DFT results

(1 0 0)-oriented tetragonal Ba2CuN2 surface (I4/mmm), 6.0 Å thin film / r²SCAN / surface energy per unit area: 0.96 J/m^2
(0 1 0)-oriented orthorhombic SrO3 surface (Aea2), 12.9 Å thin film / LDA (remark: doubtful: it includes the strain energy of another functional's geometry) / surface energy per unit area: 0.64 J/m^2
CaPdGe (P21/c), (010) surface, 5.7 Å film / GGA-PBEsol / surface energy per unit area: 1.15 J/m^2
(1 0 0)-oriented orthorhombic Sc2Co2Zn surface (Immm), 9.8 Å thin film / GGA-PBEsol / surface energy per unit area: 1.87 J/m^2
(0001)-oriented rhombohedral Ti2VMo2 surface (R-3m), 13.5 Å thin film / GGA-PBEsol / surface energy per unit area: 2.53 J/m^2
PdAu2Al6 (Immm), (001) surface, 12.6 Å film / r²SCAN / surface energy per unit area: 1.28 J/m^2
(1 0 0)-oriented monoclinic Ni4Au2Sn7 surface (C2/m), 19.7 Å thin film / GGA-PBEsol / surface energy per unit area: 1.00 J/m^2
(1 0 0)-oriented tetragonal NpPd2Ge2 surface (I4/mmm), 4.1 Å thin film / PET-OMat-S (machine-learned potential) / surface energy per unit area: 1.12 J/m^2
(1 0 0)-oriented tetragonal SrMg4 surface (I4/m), 10.8 Å thin film / HSE (remark: doubtful: it includes the strain energy of another functional's geometry) / surface energy per unit area: 0.50 J/m^2
Cr (Pm-3n), (001) surface, 12.9 Å film / ADP (force field) / surface energy per unit area: 2.11 J/m^2; vs experimental value: Cr (bcc, Im-3m): mean surface energy = 2.2 J/m²
FeCoNi4 (Pmm2), (110) surface, 8.0 Å film / PET-OMat-S (machine-learned potential) / surface energy per unit area: 2.06 J/m^2
Zn2Al7 (P-31m), (10-10) surface, 12.7 Å film / GGA-PBEsol / surface energy per unit area: 1.08 J/m^2